DFT results

We ran HSEsol on a thin (110)-oriented layer of MoPtPd intermetallic (film thickness ~11 Å, plane indexed on the ordered lattice, Au replacing the outermost Pd atoms) and found that its workfunction is 5.40 eV.